Calculated properties

sapphire (Al$_2$O$_3$), Pt-on-Al substitution (Pt$_{Al}$), charge -1, spin 1, about C3 symmetry, nucleus: O with 4 Al at 1.81 to 2.01 Å, 4.23 Å from the atom with the most spin, mean of 3 alike | DD-PBE0 on HSE06 geometries (remark: the sign means little, as η is near 1) | quadrupole coupling eQVzz/h of ¹⁷O 2.18 MHz